DFT results

B3LYP-D4/C-PCM with no outer waters run on Sn(C2H8NO)2(OH)2²⁺ (aq), distorted seesaw, singlet, ligand bound by 2 alcohol OH, protonated at amine N ×2 and coordinated alcohol O ×2; ligand, in any protonation state: ethanolamine finished: highest harmonic wavenumber = 3797 cm-1
B3LYP-D4/C-PCM with no outer waters run on aqueous-phase [Au(HSO4)(H2O)], linear, singlet, ligand bound by 1 sulfuryl O, protonated at sulfuryl O; ligand, in any protonation state: sulfate finished: highest harmonic wavenumber = 3772 cm-1
B3LYP-D4/C-PCM with no outer waters run on Ce(C3H2O4)3(H2O)2³⁻ ion in water solution, distorted square antiprismatic, doublet, ligand bound by 6 carboxyl O; ligand, in any protonation state: malonate finished: highest harmonic wavenumber = 3838 cm-1
B3LYP-D4/C-PCM with no outer waters run on aqueous-phase [Co(C4H3O6)(H2O)3], octahedral, singlet, ligand bound by 1 alcohol O and 2 carboxyl O, protonated at alcohol O; ligand, in any protonation state: L-tartrate finished: highest harmonic wavenumber = 3795 cm-1
B3LYP-D4/C-PCM with no outer waters run on Ce(H2NSO3)(H2O)8²⁺ (aq), tricapped trigonal prismatic, doublet, ligand bound by 1 sulfuryl O; ligand, in any protonation state: sulfamate finished: highest harmonic wavenumber = 3842 cm-1
B3LYP-D4/C-PCM with no outer waters run on aqueous-phase [Sn(C2H3O2)2(OH)2(H2O)2], octahedral, singlet, ligand bound by 2 carboxyl O; ligand, in any protonation state: acetate finished: highest harmonic wavenumber = 3784 cm-1
B3LYP-D4/C-PCM with no outer waters run on Cd(C3H4N2)2(H2O)4²⁺ (aq), octahedral, singlet, ligand bound by 2 ring N, protonated at ring N ×2; ligand, in any protonation state: imidazole finished: highest harmonic wavenumber = 3833 cm-1
B3LYP-D4/C-PCM with no outer waters run on aqueous [Cu(NH2OH)3]⁺, trigonal planar, singlet, ligand bound by 3 amine N, protonated at O on N ×3; ligand, in any protonation state: hydroxylamine finished: highest harmonic wavenumber = 3768 cm-1
B3LYP-D4/C-PCM with no outer waters run on [Hf(C6H4NO2)(OH)5]²⁻ dianion in the aqueous phase, pentagonal bipyramidal, singlet, ligand bound by 1 carboxyl O and 1 ring N; ligand, in any protonation state: picolinate finished: highest harmonic wavenumber = 3839 cm-1
B3LYP-D4/C-PCM with no outer waters run on [Co(C3H2O4)2(H2O)2]- in aqueous media, octahedral, singlet, ligand bound by 4 carboxyl O; ligand, in any protonation state: malonate finished: highest harmonic wavenumber = 3793 cm-1
B3LYP-D4/C-PCM with no outer waters run on Hf(C6H5O)(OH)(H2O)6²⁺ (aq), dodecahedral, singlet, ligand bound by 1 phenolic O; ligand, in any protonation state: phenolate finished: highest harmonic wavenumber = 3826 cm-1
B3LYP-D4/C-PCM with no outer waters run on aqueous-phase [CrO2(C4H5O6)(OH)], tetrahedral, singlet, ligand bound by 1 alcohol O, protonated at alcohol O and carboxyl O ×2; ligand, in any protonation state: L-tartrate finished: highest harmonic wavenumber = 3792 cm-1
B3LYP-D4/C-PCM with no outer waters run on Zr(C2H5O2)(OH)(H2O)5²⁺ (aq), distorted capped octahedral, singlet, ligand bound by 1 alcohol O, protonated at alcohol O; ligand, in any protonation state: ethylene glycol finished: highest harmonic wavenumber = 3842 cm-1
B3LYP-D4/C-PCM with no outer waters run on Cr(NH3)(H2O)5²⁺ (aq), spin quintet, in an octahedral ligand field finished: highest harmonic wavenumber = 3838 cm-1
B3LYP-D4/C-PCM with no outer waters run on triply charged cation [Fe(C6H5N3)2(H2O)4]³⁺ in water, octahedral, sextet, ligand bound by 2 ring N, protonated at ring N ×2; ligand, in any protonation state: benzotriazole finished: highest harmonic wavenumber = 3805 cm-1
B3LYP-D4/C-PCM with no outer waters run on aqueous-phase [Ba(C2H3O2)(OH)(H2O)4], roughly capped trigonal prismatic, singlet, ligand bound by 2 carboxyl O; ligand, in any protonation state: acetate finished: highest harmonic wavenumber = 3845 cm-1